DFT results

compound; symmetry; case; theory; calculated band gap [eV]
Sc5FeZn4; P4/mmm, no. 123; -; HSE12; 0.00
Ti3WRu2; P4/mmm; (110) surface, 6.5 Å film; HSE06; 0.00